Within r²SCAN, the (012) surface of Hf8RuTe6 (Pmmn) is found to have a WF of 3.68 eV.
Within r²SCAN, SrPd6P2 (Pa-3) is found to have a K_0 of 137 GPa.
D03 Ti₃Nb was studied in r²SCAN, where its ρ equals 5.54 g/cm3, its E_compound − E_competing phases equals 60 meV atom⁻¹, its cohesive energy E_c equals 5.06 eV per atom and its DOS at E_F equals 1.00 per eV per atom.
Within r²SCAN+rVV10, TlCr₂Te₄ (R-3m) is found to have an interlayer sliding barrier of 5.36 meV/Å^2 and a barrier height for layer gliding (at the higher-barrier gap where there are two) of 5.36 meV/Å^2.
Within r²SCAN, KMn₄Se₈ (R-3m) (remark: the magnetic order is undecided) is found to have a magnetization M of 1.00 Bohr magnetons per atom.
Within r²SCAN, Al₂GeS (I-42d) is found to have a Debye average elastic wave velocity (v_m) of 3.92 km/s, a maximum speed of sound in any direction of 6.74 km/s, a speed of the slowest acoustic mode in its slowest direction of 2.68 km/s, a polycrystalline acoustic impedance of 19.0 MRayl and a Cahill's glass limit of the phonon thermal conductivity at 300 K of 0.84 W/m·K.
wurtzite-stannite Ag₂ZnGeS₄ was studied in r²SCAN, for one domain at 0 K, where its absolute c-axis piezoelectric strain coefficient d_33 equals 5.0 pC/N.
Within r²SCAN, Sc₂SnSe (R-3m) is found to have a volume per atom of 23.0 A^3/atom.
Within r²SCAN+U, delafossite CuScO2 (R-3m) is found to have a shear modulus G of 47 GPa and an elastic modulus (E) of 128 GPa.
Within r²SCAN, CeOs₂Si₂ (I4/mmm) is found to have a volume per atom of 17.2 A^3/atom.
LiVAs (P4/nmm) was studied in r²SCAN, where its calculated E_gap equals 0.00 eV.
Within r²SCAN+rVV10, the (111) facet of double perovskite Ca₂InTaO₆ is found to have a surface formation energy of 1.59 J/m^2.
Within r²SCAN, ZrFe₃Si₂ (P6/mmm) is found to have a shear modulus G of 100 GPa and an elastic modulus (E) of 247 GPa.
Within r²SCAN, Gd3GaO6 (Cmc21) (temperature: 300) is found to have a four-phonon scattering rate of heat-carrying phonons normalized to their total rate at 300 K (Boltzmann equation, r2SCAN functional) of 4.8 % and a phonon mean-free-path at a normalised accumulated thermal conductivity of 0.5 at 300 K (Peierls–Boltzmann equation, r²SCAN) of 65.7 nm.
The (010) surface of Ti3Zn2Ga (Cmmm) was studied in GGA-PBEsol, where its surface formation energy equals 1.89 J/m^2.
Within phonons at Γ and the response to a field (r²SCAN), K₂BeSnTe₄ (I-42m) is found to have a static dielectric constant used in AMSET of 10.5 and an effective polar phonon frequency in energy units of 18 meV.